- Cd2AsCl2 (space group P21/c, no. 14), Se at the Cl position (Se_Cl), site 4e, (x, y, z) = (0.42, 0.2, 0.92), μ limit with the lowest defect E_form: r2SCAN+rVV10 with HSE06 band edges formation energy with Fermi level at valence band top (charge 0) 1.15 eV, formation energy with Fermi level at valence band top (charge -1) 1.18 eV
- AlInN2 (space group Pna21, no. 33), Si at the Al position (Si_Al), at the chemical potentials of the host's decomposition phases: r2SCAN with HSE06 band edges formation energy with Fermi level at valence band top (charge +1) -2.35 eV, formation energy with Fermi level at valence band top (charge 0) 0.39 eV
- BiSiSe3 (space group R-3, no. 148), As at the Se position (As_Se), under the most favorable growth conditions for the defect: r2SCAN+rVV10 with HSE06 band edges formation energy with Fermi level at valence band top (charge +1) 1.55 eV, formation energy with Fermi level at valence band top (charge 0) 0.78 eV, formation energy with Fermi level at valence band top (charge -1) 0.80 eV
- CuLaOS (space group P4/nmm, no. 129), O vacancy (V_O), under the most favorable growth conditions for the defect: r2SCAN with HSE06 band edges (remark: further charges may be stable) formation energy with Fermi level at valence band top (charge +2) -0.07 eV, formation energy with Fermi level at valence band top (charge +1) 1.25 eV, formation energy with Fermi level at valence band top (charge 0) 3.46 eV
- Mg5SeS4 (space group I4/mmm, no. 139), Cl at the S position (Cl_S), site 4e, (x, y, z) = (0, 0, 0.1), μ limit with the lowest defect E_form: r2SCAN with HSE06 band edges formation energy with Fermi level at valence band top (charge +1) -2.39 eV, formation energy with Fermi level at valence band top (charge 0) 1.10 eV
- Ti2RhIrAs2 (space group Pm), P on As's site, site 1b at 0.62 0.5 0.38, in the growth that favours it most: r2SCAN with HSE06 band edges formation energy with Fermi level at valence band top (charge 0) 0.44 eV
- Ti2Bi2O7 (space group C2/m, no. 12), vanadium at the Ti position, under the most favorable growth conditions for the defect: r2SCAN with HSE06 band edges formation energy with Fermi level at valence band top (charge +1) -2.02 eV, formation energy with Fermi level at valence band top (charge 0) 0.54 eV, formation energy with Fermi level at valence band top (charge -1) 3.34 eV
- AlCd2AgS4 (space group I-42m, no. 121), In at the Cd position (In_Cd), under the most favorable growth conditions for the defect: r2SCAN with HSE06 band edges (remark: further charges may be stable) formation energy with Fermi level at valence band top (charge +1) -1.24 eV, formation energy with Fermi level at valence band top (charge -1) 3.88 eV
- BaAgP₃O₉ (space group P2₁2₁2₁, orthorhombic), Tb dopant on an Ag site, under the most favorable growth conditions for the defect: r2SCAN with HSE06 band edges (remark: further charges may be stable) formation energy with Fermi level at valence band top (charge +2) -1.15 eV
- Bi2O2Se (space group I4/mmm, no. 139), O vacancy (V_O), under the most favorable growth conditions for the defect: r2SCAN with HSE06 band edges (remark: further charges may be stable) formation energy with Fermi level at valence band top (charge +2) -1.16 eV, formation energy with Fermi level at valence band top (charge +1) -0.07 eV, formation energy with Fermi level at valence band top (charge 0) 1.03 eV
- Li2Rb2SiO4 (space group P-1, no. 2), F at the O position (F_O), 2i site, fractional coordinates 0.23, 0.21, 0.9, growth regime where this defect forms most readily: r2SCAN with HSE06 band edges formation energy with Fermi level at valence band top (charge +1) -2.66 eV, formation energy with Fermi level at valence band top (charge -1) 6.73 eV
- B1 YN, interstitial N (N_i), under the most favorable growth conditions for the defect: r2SCAN with HSE06 band edges formation energy with Fermi level at valence band top (charge +1) 2.89 eV, formation energy with Fermi level at valence band top (charge 0) 3.54 eV, formation energy with Fermi level at valence band top (charge -1) 4.40 eV
- Sc2SrO4 (space group Pnma, no. 62), Sr antisite on the Sc site (Sr_Sc), 4c position, (x, y, z) = (0.07, 0.25, 0.39), growth chemical potentials minimizing the defect's E_form: r2SCAN with HSE06 band edges (remark: further charges may be stable) formation energy with Fermi level at valence band top (charge +1) 2.71 eV, formation energy with Fermi level at valence band top (charge 0) 1.99 eV, formation energy with Fermi level at valence band top (charge -1) 3.02 eV
- antimonselite (Sb2Se3), Al at the Sb position (Al_Sb), 4c position, (x, y, z) = (0.25, 0.25, 0.44), growth chemical potentials minimizing the defect's E_form: r2SCAN+rVV10 with HSE06 band edges (remark: further charges may be stable; The perfect crystal gains by a distortion that a defect or a carrier set off in another calculation, so it is probably unstable at 0 K, and these numbers are for the undistorted form) formation energy with Fermi level at valence band top (charge 0) 1.01 eV, formation energy with Fermi level at valence band top (charge -1) 1.87 eV, formation energy with Fermi level at valence band top (charge -2) 2.72 eV
- GaCuTeSe (space group Cc, no. 9), Mg at the Cu position (Mg_Cu), under the most favorable growth conditions for the defect: r2SCAN+rVV10 with HSE06 band edges formation energy with Fermi level at valence band top (charge +1) 0.19 eV, formation energy with Fermi level at valence band top (charge 0) 1.54 eV, formation energy with Fermi level at valence band top (charge -1) 3.08 eV
- CuZn2AlSe4 (space group I-42m), Pm on Cu's site, in the growth that favours it most: r2SCAN with HSE06 band edges formation energy with Fermi level at valence band top (charge +2) 0.81 eV, formation energy with Fermi level at valence band top (charge +1) 2.52 eV, formation energy with Fermi level at valence band top (charge 0) 4.43 eV, formation energy with Fermi level at valence band top (charge -1) 7.22 eV, formation energy with Fermi level at valence band top (charge -2) 9.52 eV